First-principles data

formula  space group  system  functional  remark  result  experimental value
MoCs2I6  P-3m1  -  HSE  -  largest local magnetic moment (spin contribution) 1.643 Bohr magnetons  -
Ti4O5  I4/m  biaxially strained by -2% in the (001) plane  r²SCAN  -  a-axis length 6.464 Å; lattice parameter c 4.179 Å; density ρ 5.163 g/cm3; average nearest-neighbor distance ⟨dNN⟩ 2.002 Å; shortest Ti–X distance (X in the first shell) 1.972 Å; longest Ti bond length in the first coordination shell 2.110 Å  unstrained TiO1.25 (I4/m): a = 6.594 Å (ordered tetragonal superstructure, long annealed at 700 and 400 C)
ZrTi2PbO6  Fm-3m  8 GPa  GGA-PBEsol  doubtful  net magnetic moment μ 0.13 μ_B/atom  -
O2BrF  Cc  2 GPa  HSE06+D3  -  a-axis length 8.795 Å; unit-cell edge length b 5.033 Å; lattice parameter c 6.224 Å; density ρ 3.581 g/cm3; average nearest-neighbor distance ⟨dNN⟩ 1.649 Å; shortest Br–X distance (X in the first shell) 1.590 Å  -
AgRu4MoNb2  P4/mmm  -  MACE-MPA-0 (machine-learned potential)  doubtful: it relaxed to a cell whose proportions differ from the given one's by over 8%; without LO-TO splitting  ω_max(Γ) 202 cm-1  -
ruthenium monoboride  P-6m2  4.5 GPa  r²SCAN  -  average volume per atom 9.9 Å^3/atom  -
Sr2BiI  Imma  -  GGA-PBEsol  -  average volume per atom 38.7 Å^3/atom  -
PtFe6Mn  Pmm2  in the MnFe6Ni lattice  GGA-PBEsol  -  near-Fermi-level density of states (DOS, window half-width ≈ 0.2 eV) 1.103 states/eV per atom; DOS spin polarization near EF 8.86 %; largest local magnetic moment (spin contribution) 2.424 Bohr magnetons  -
Co2La2Ge  R-3m  -  MS1  -  near-Fermi-level density of states (DOS, window half-width ≈ 0.2 eV) 1.102 states/eV per atom  -
MgSr4Se5  I4/mmm  -  MACE-MPA-0 (machine-learned potential)  -  bulk modulus B0 45 GPa  -
CsB3S5  P1  -  rSCAN  -  calculated minimum direct band gap 2.857 eV  -
PtPd2Mg  P4/mmm  -  r²SCAN  -  average volume per atom 15.2 Å^3/atom  -
Ir4MnGd2As3  P-4m2  -  LDA+U  -  net magnetic moment μ 1.58 μ_B/atom  -
C4H5F3O3  P-1  at 6 GPa  r2SCAN+D3(BJ)  doubtful  orientationally averaged effective hole mass (harmonic average) 2.192 m_0  -
TiHfYKO6  F-43m  in the KLaHfTiO6 lattice  r²SCAN  -  calculated electronic band gap 2.69 eV  -
AgPt6Sc  P4/mmm  biaxially strained by +1.6% in the (001) plane  r2SCAN+SOC  -  average volume per atom 15.9 Å^3/atom  -